DFT results

compound	symmetry	system	method	remark	result
intermetallic Cu$_3$Ru$_3$Ir$_2$	P$\bar{3}$m1	-	PBEsol	-	electronic density of states near the Fermi level (within about 0.4 eV) 0.828 states/eV per atom
intermetallic La$_4$AgAu$_3$	Pm	-	r²SCAN	-	crystal density 9.366 g/cm³; mean nearest-neighbour distance 3.111 Å; cell length a 5.944 Å; b lattice parameter 4.892 Å; unit-cell parameter c 7.649 Å; conventional unit-cell parameter β 90.18 degrees
ordered MgS$_{0.2}$Te$_{0.8}$	I$\bar{4}$m2	(100) slab, 4.5 Å film	optB86b-vdW	doubtful: the cells may differ in a second way, such as a distortion that only some of them made, so their differences needn't come from the stated change	ionisation energy 5.65 eV
distrontium cuprate	Immm	Bi dopant on a Sr site ($\mathrm{Bi_{Sr}}$), 1 in 10	rev-vdW-DF2	doubtful: it includes the strain energy of another functional's geometry	ΔE$_{sub}$ 4.30 eV
LuYO$_4$ (lutetium yttrium oxide)	Cm	(010) slab, 9.1 Å film	LDA	doubtful: it includes the strain energy of another functional's geometry	surface energy 1.62 J m⁻²
La$_2$PdO$_2$ (lanthanum palladium oxide)	I4/mmm	(100) slab, 5.9 Å film	r²SCAN	-	mean nearest-neighbour distance 2.394 Å; vertical distance between the film's topmost and bottommost nuclei 4.081 Å; minimum interatomic distance 2.249 Å
V$_3$SiC	Pnma	-	r²SCAN	-	electronic density of states near the Fermi level (within about 0.4 eV) 0.586 states/eV per atom
ScZnVO$_4$ (scandium zinc vanadium oxide)	Imma	S dopant on an O site ($\mathrm{S_{O}}$) (next to 2 Sc, 1 V and 1 Zn), 1 in 16	r²SCAN	doubtful: the cells may differ in a second way, such as a distortion that only some of them made, so their differences needn't come from the stated change	electronic density of states near the Fermi level (within about 0.4 eV) 0.103 states/eV per atom
hcp gold	-	substitutional Cu ($\mathrm{Cu_{Au}}$), 1 in 36	r²SCAN	doubtful: the k-mesh, or the interpolation on it, may be too coarse	cell length a 2.877 Å; unit-cell parameter c 4.886 Å
zircon-type ytterbium orthovanadate	-	(110) slab, 9.9 Å film	MS-PBEl	4f levels left out; 4f moments left out	largest local magnetic moment (spin contribution) 0.000 μ_B
zinc-blende AlP	F-43m	Pd substituting for Al, 1 in 27	optB88-vdW	doubtful: the moment doesn't fit the electron count, so bands are partly filled on this k-mesh	total magnetization of the cell 1.243 μ_B; largest local magnetic moment (spin contribution) 0.321 μ_B
KNa$_2$P (potassium sodium phosphide)	Fm$\bar{3}$m	(110) slab, 5.1 Å film	HSE06	-	mean nearest-neighbour distance 2.923 Å; vertical distance between the film's topmost and bottommost nuclei 3.715 Å; minimum interatomic distance 2.821 Å